DFT results

* Sc3PdCu2In3 (P-62m): r²SCAN elastic constant (C11) 163 GPa, elastic constant (C12) 65.5 GPa, elastic constant (C13) 85.7 GPa, elastic constant (C33) 98.1 GPa, elastic constant (C44) 72.0 GPa
* C5H5ON3 (P-1): r²SCAN+rVV10 elastic constant (C45) 1.9 GPa, elastic constant (C46) -3.7 GPa, elastic constant (C56) -3.0 GPa
* Rb2Si4O9 (P63/m): r²SCAN elastic constant (C11) 185 GPa, elastic constant (C12) 29.1 GPa, elastic constant (C13) 57.9 GPa, elastic constant (C33) 279 GPa, elastic constant (C44) 58.9 GPa
* Gd2TiO5 (P21/c): r²SCAN elastic constant (C44) 54.9 GPa, elastic constant (C55) 14.7 GPa, elastic constant (C66) 65.1 GPa, elastic constant (C15) 23.2 GPa, elastic constant (C25) 1.6 GPa, elastic constant (C35) -11.9 GPa
* C23H34O3 (P1): r²SCAN+rVV10 elastic constant (C11) 18.2 GPa, elastic constant (C12) 10.2 GPa, elastic constant (C13) 14.2 GPa, elastic constant (C22) 23.2 GPa, elastic constant (C23) 11.8 GPa, elastic constant (C33) 22.7 GPa
* Sr2RhPd3Ge4 (P-4m2): r²SCAN elastic constant (C11) 137 GPa, elastic constant (C12) 53.7 GPa, elastic constant (C13) 84.6 GPa, elastic constant (C33) 132 GPa, elastic constant (C44) 48.0 GPa, elastic constant (C66) 10.3 GPa
* C14H28CuN2O12S2 (P-1): r²SCAN+rVV10 elastic constant (C44) 11.2 GPa, elastic constant (C55) 4.4 GPa, elastic constant (C66) 9.5 GPa, elastic constant (C14) 5.4 GPa, elastic constant (C15) -0.7 GPa, elastic constant (C16) -1.0 GPa
* V5Si (Cmmm): r²SCAN elastic constant (C11) 256 GPa, elastic constant (C12) 139 GPa, elastic constant (C13) 156 GPa, elastic constant (C22) 277 GPa, elastic constant (C23) 135 GPa, elastic constant (C33) 258 GPa
* SrMg2Pt2 (I4/mmm): r²SCAN elastic constant (C11) 107 GPa, elastic constant (C12) 48.5 GPa, elastic constant (C13) 63.4 GPa, elastic constant (C33) 132 GPa, elastic constant (C44) 30.8 GPa, elastic constant (C66) 37.4 GPa
* Y2Co2Zn3 (C2/m): r²SCAN elastic constant (C46) 9.2 GPa
* Rb2PdTe2 (Immm): r²SCAN+rVV10 elastic constant (C44) 14.0 GPa, elastic constant (C55) 0.5 GPa, elastic constant (C66) 20.3 GPa
* HfTaPt4 (C2/m): r²SCAN elastic constant (C44) 133 GPa, elastic constant (C55) 88.3 GPa, elastic constant (C66) 99.5 GPa, elastic constant (C15) 12.5 GPa, elastic constant (C25) -20.2 GPa, elastic constant (C35) 16.3 GPa
* CeHf7O16 (P1): r²SCAN elastic constant (C44) 102 GPa, elastic constant (C55) 96.3 GPa, elastic constant (C66) 128 GPa, elastic constant (C14) -1.2 GPa, elastic constant (C15) 1.8 GPa, elastic constant (C16) 3.6 GPa
* BaSr7Mn3Ti5O24 (Cm): r²SCAN+U elastic constant (C46) -1.2 GPa
* C10H14N2O4S (P-1): r²SCAN+rVV10 elastic constant (C11) 12.4 GPa, elastic constant (C12) 10.7 GPa, elastic constant (C13) 7.8 GPa, elastic constant (C22) 22.1 GPa, elastic constant (C23) 8.5 GPa, elastic constant (C33) 19.3 GPa
* C20H20Cl2MnN4O2 (P-1): r²SCAN+rVV10 elastic constant (C45) 0.7 GPa, elastic constant (C46) 3.5 GPa, elastic constant (C56) 1.1 GPa
* ZrCu2Si2 (I4/mmm): r²SCAN elastic constant (C11) 242 GPa, elastic constant (C12) 101 GPa, elastic constant (C13) 114 GPa, elastic constant (C33) 255 GPa, elastic constant (C44) 82.3 GPa, elastic constant (C66) 83.4 GPa
* Ti7Br16 (P21/c): r²SCAN+U+rVV10 elastic constant (C46) -1.7 GPa
* Cd2P3Cl (C2/c): r²SCAN elastic constant (C44) 26.7 GPa, elastic constant (C55) 22.7 GPa, elastic constant (C66) 32.9 GPa, elastic constant (C15) -6.2 GPa, elastic constant (C25) -5.4 GPa, elastic constant (C35) -6.7 GPa
* VFe6Rh (P4/mmm): r²SCAN elastic constant (C11) 312 GPa, elastic constant (C12) 91.2 GPa, elastic constant (C13) 134 GPa, elastic constant (C33) 268 GPa, elastic constant (C44) 111 GPa, elastic constant (C66) 67.7 GPa
* CaSnTe2 (P4/mmm): r²SCAN+rVV10 elastic constant (C11) 80.9 GPa, elastic constant (C12) 42.7 GPa, elastic constant (C13) 9.7 GPa, elastic constant (C33) 113 GPa, elastic constant (C44) 14.6 GPa, elastic constant (C66) 52.6 GPa
* Ca4PdAu3 (Pmm2): r²SCAN elastic constant (C44) 28.4 GPa, elastic constant (C55) 19.1 GPa, elastic constant (C66) 28.9 GPa
* La2Rh2In3 (C2/m): r²SCAN elastic constant (C44) 54.5 GPa, elastic constant (C55) 40.5 GPa, elastic constant (C66) 12.1 GPa, elastic constant (C15) 2.3 GPa, elastic constant (C25) 1.9 GPa, elastic constant (C35) 16.2 GPa
* Ir4InB4 (P42/n): r²SCAN elastic constant (C11) 264 GPa, elastic constant (C12) 197 GPa, elastic constant (C13) 206 GPa, elastic constant (C33) 411 GPa, elastic constant (C44) 75.7 GPa, elastic constant (C66) 84.1 GPa
* BaSrCdBiAs (Cmc21): r²SCAN+rVV10 elastic constant (C11) 79.7 GPa, elastic constant (C12) 28.7 GPa, elastic constant (C13) 25.7 GPa, elastic constant (C22) 57.1 GPa, elastic constant (C23) 21.2 GPa, elastic constant (C33) 53.6 GPa
* Y4AsP2 (Cmcm): r²SCAN elastic constant (C44) 39.9 GPa, elastic constant (C55) 39.5 GPa, elastic constant (C66) 63.4 GPa
* Ru3CuGa4 (Pmmm): r²SCAN elastic constant (C11) 308 GPa, elastic constant (C12) 161 GPa, elastic constant (C13) 116 GPa, elastic constant (C22) 328 GPa, elastic constant (C23) 143 GPa, elastic constant (C33) 259 GPa
* Ba2Sc2O5 (C2/c): r²SCAN elastic constant (C44) 40.5 GPa, elastic constant (C55) 46.1 GPa, elastic constant (C66) 38.5 GPa, elastic constant (C15) 16.7 GPa, elastic constant (C25) 9.7 GPa, elastic constant (C35) 18.4 GPa
* Ba3SrRu2O9 (P-3m1): r²SCAN elastic constant (C11) 213 GPa, elastic constant (C12) 76.7 GPa, elastic constant (C13) 76.0 GPa, elastic constant (C33) 122 GPa, elastic constant (C44) 77.3 GPa, elastic constant (C14) -14.0 GPa
* La2NiSi3 (Fmmm): r²SCAN elastic constant (C11) 203 GPa, elastic constant (C12) 50.9 GPa, elastic constant (C13) 53.5 GPa, elastic constant (C22) 152 GPa, elastic constant (C23) 46.0 GPa, elastic constant (C33) 205 GPa
* SrZr4N6 (Cmcm): r²SCAN elastic constant (C44) 118 GPa, elastic constant (C55) 82.9 GPa, elastic constant (C66) 98.3 GPa
* La2Ir3CuP4 (P-4m2): r²SCAN elastic constant (C11) 251 GPa, elastic constant (C12) 108 GPa, elastic constant (C13) 123 GPa, elastic constant (C33) 250 GPa, elastic constant (C44) 79.6 GPa, elastic constant (C66) 54.0 GPa